Calculated properties

tetragonal Al1 Ga2 P2 Sb1 [I-4m2] by r2SCAN → calculated band gap E$_{g}$ 0.8 eV
hexagonal N3 Nb1 Ta2 [P6$_{3}$/mmc] by HSE06 → calculated band gap E$_{g}$ 0.0 eV
cubic Hf1 Mg1 Pt1 Zn1 [F-43m] by BEEF-vdW → calculated band gap E$_{g}$ 0.0 eV
trigonal Bi3 Sb2 Se1 [P-3m1], using the Bi$_{3}$Sb$_{2}$Te cell parameters by HSE06 → calculated band gap E$_{g}$ 0.0 eV